DFT-PBEsol run on cubic Sr₂HgOsO₆ (#225) finished: net moment = 0.20 μB per atom
HSE03 run on rhombohedral AgCrS₂ (#160) finished: theoretical band gap = 1.52 eV
DFT (LDA) run on Ti2Sn2S7Se (P3m1), +2.4% uniaxial strain along [1-100] finished: volume = 20.4 Å³ per atom
MACE-MPA-0 (machine-learned potential) run on orthorhombic TaSiGe (#22) finished: energy of formation = -0.32 eV per atom
SevenNet-l3i5 (machine-learned potential) run on tetragonal Li₃Cr₂Zn₃ (#99), ε_biax = +0.5% in the (001) plane (remark: doubtful: it relaxed to a cell whose proportions differ from the given one's by over 8%) finished: energy relative to the unstrained cell = 0.125 meV/atom, mean in-plane stress, positive in tension = 0.262 GPa
DFT (r2SCAN) run on cubic BaSrRuTiO₆ (#216) finished: net moment = 0.20 μB per atom
HSE06@PBE run on rhombohedral CaZnO₂ (#166) finished: theoretical band gap = 4.61 eV
DFT (r2SCAN) run on zinc-blende AlP (F-43m), +1.6% uniaxial strain along [110], other dimensions held finished: lowest optical phonon at the zone centre (negative if imaginary) = 427.9 cm⁻¹, mean electronic relative permittivity = 7.347, long-wavelength refractive index (mean over directions) = 2.711 [experiment: unstrained AlP (F-43m): electronic permittivity 7.54; unstrained AlP (zincblende, F-43m): refractive index 3 (298 K)]